Computed values

Task: estimate the PBEsol result for a thin film exposing the (001) face of Ni3Pt4Ta2 (around 8 Å in thickness, indices relative to the ordered structure's axes, outermost Ni exchanged for Pd).
Answer: electron work function 4.81 eV

Q: What does PBEsol give for a neutral Nb vacancy defect (VNb) (8-fold site) in PdNb8 (I4/mmm, #139) (in the palladium-rich limit, using a cell of 27 atoms)?
A: The ΔEf is 2.79 eV.

Task: estimate the PBEsol result for Al2Ga3AsNP3 (C2221, #20).
Answer: E_f -0.47 eV atom⁻¹

Q: What does HSE06 give for S incorporated on the Cl sublattice (SCl) (4-fold site) in potassium trichlorocadmate (Imma, #74) (substitution level 1/18)?
A: The computed widest DOS gap near the Fermi level EF is 1.976 eV, the computed HOMO-LUMO energy gap ΔEHL is 1.976 eV, the total magnetic moment per cell is 1 μB and the maximum site-projected spin moment is 0.700 μB.

Task: estimate the LDA result for an IrW(110) slab (P4/mmm, #123) (11.7 Å slab) (remark: doubtful: it includes the strain energy of another functional's geometry).
Answer: surface energy per unit area 3.94 J/m^2

Task: estimate the r2SCAN result for a NiCo4Ru(110) slab (Amm2, #38) (4.3 Å slab).
Answer: surface energy per unit area 2.57 J/m^2

Task: estimate the vdW-DF3-opt1 result for the (110) surface of Cd2OS (I-42d) (7.7 Å film).
Answer: ionization potential (IP) 5.97 eV

Task: estimate the HSE03 result for a two-dimensional structure of PbBaI (R-3m, #166) (2 layers thick) (remark: doubtful).
Answer: electron work function 4.58 eV

Task: estimate the HISS result for AlSc4YN6 (C2/m, #12).
Answer: hole eff. mass (directional harmonic avg.) 0.380 mₑ

Task: estimate the PBEsol+D3(BJ) result for a thin film exposing the (100) face of BiMgCa (around 9 Å in thickness, indices relative to the ordered structure's axes, outermost Ca exchanged for Ba).
Answer: electronic DOS in a window of about ±0.2 eV centered on the Fermi energy 0.492 states/eV per atom

Q: What does BEEF-vdW give for a two-dimensional structure of BiSb2GaTe6 (Cm, #8) (number of layers: 1)?
A: The ionization potential (IP) is 5.06 eV.

Task: estimate the r2SCAN result for a Ga4Ni2Ca3(010) slab (C2/m, #12) (4.3 Å slab).
Answer: electron work function 2.94 eV

Task: estimate the r2SCAN result for Sr3NiAg (C2/m).
Answer: electronic DOS in a window of about ±0.2 eV centered on the Fermi energy 0.807 states/eV per atom

Q: What does r2SCAN give for a NbScGe(001) slab (P4/nmm, #129) (14.8 Å slab)?
A: The electronic DOS in a window of about ±0.2 eV centered on the Fermi energy is 0.868 states/eV per atom.

Q: What does r2SCAN give for a neutral Cu-on-Pd antisite defect (CuPd) in CuPdLaCa (F-43m, #216) (32-atom supercell, elemental reference states)?
A: The ΔEf is 1.32 eV.

Q: What does r2SCAN+SOC give for I incorporated on the Te sublattice (ITe) (site 3 of 3) in MoZrSeTe3 (P3m1, #156) (substitution level 1/12) (remark: doubtful: it includes the strain energy of another functional's geometry)?
A: The substitutional energy is -0.48 eV.

Q: What does MACE-MPA-0 (machine-learned potential) give for an AlPtMnTi(110) slab (F-43m, #216) (6.3 Å slab)?
A: The surface energy per unit area is 1.77 J/m^2.

Q: What does HSE06 give for a neutral O vacancy defect (VO) (next to 1 Si and 2 Ti) in Ti2HfSiO8 (P2, #3) (24-atom supercell, elemental reference states) (remark: doubtful: it includes the strain energy of another functional's geometry)?
A: The ΔEf is 5.80 eV.

Q: What does PBEsol give for a Sn2AuPdSr(100) slab (P4/nmm, #129) (7.0 Å slab)?
A: The surface energy per unit area is 0.85 J/m^2.

Q: What does LDA give for an ordered W0.6Mo0.4(010) slab (Fmmm, #69) (8.9 Å slab)?
A: The electron work function is 5.04 eV.

Task: estimate the r2SCAN+rVV10 result for NiSiGe (P4/mmm, #123).
Answer: electronic DOS in a window of about ±0.4 eV centered on the Fermi energy 0.292 states/eV per atom

Q: What does r2SCAN give for Al2GaInHf8N4 (Imm2, #44)?
A: The electronic DOS in a window of about ±0.4 eV centered on the Fermi energy is 0.316 states/eV per atom and the enthalpy of mixing ΔH_mix from the P-6m2 end members Hf4GaAlN2 and Hf4InAlN2 is 7.622 meV/atom.

Task: estimate the optPBE-vdW result for a plutonium diantimonide(110) slab (Cmce, #64) (8.6 Å slab).
Answer: electronic DOS in a window of about ±0.4 eV centered on the Fermi energy 2.242 states/eV per atom, spin polarization near the Fermi level 85.40 % and maximum site-projected spin moment 5.270 μB

Q: What does AM05 give for a Ni4Pt5Co(110) slab (P4/mmm, #123) (5.7 Å slab)?
A: The magnetic moment is 0.69 Bohr magnetons per atom.

Q: What does DSH give for CdMgKCsSb2 (Pmm2, #25)?
A: The computed electronic band gap is 1.14 eV.

Q: What does r2SCAN give for vanadium incorporated on the Ni sublattice in L12 Ni3Mn (substitution level 1/24) (remark: doubtful)?
A: The cell parameter a is 3.557 Å, the average nearest-neighbor distance at the 12-coordinate dopant site is 2.537 Å and the lattice volume change on a per-atom basis is 0.746 %.

Task: estimate the HSE06 result for ZnCd2Te3 (C2, #5).
Answer: shortest interatomic distance 2.676 Å

Task: estimate the PBEsol result for Ni incorporated on the Pd sublattice (NiPd) (site 3 of 3) in Zn6Pd5 (C2/m, #12) (substitution level 1/15).
Answer: electronic DOS in a window of about ±0.4 eV centered on the Fermi energy 0.318 states/eV per atom

Q: What does PET-MAD-S 1.6 (machine-learned potential) give for a Pd3Ca2Sb2(100) slab (C2/m, #12) (14.9 Å slab)?
A: The surface energy per unit area is 0.78 J/m^2.

Q: What does optB88-vdW give for Ga incorporated on the Zn sublattice (GaZn) (site 1 of 2) in ordered Mg0.2Zn0.8O (Immm, #71) (substitution level 1/20) (remark: doubtful: it includes the strain energy of another functional's geometry)?
A: The substitutional energy is 0.20 eV.

Q: What does r2SCAN give for a CoIr2Ti4(0001) slab (R-3m, #166) (13.8 Å slab)?
A: The surface energy per unit area is 1.51 J/m^2.

Q: What does r2SCAN give for a thin film exposing the (10-10) face of InCu (thickness: approx. 11 Å)?
A: The electronic DOS in a window of about ±0.2 eV centered on the Fermi energy is 0.408 states/eV per atom.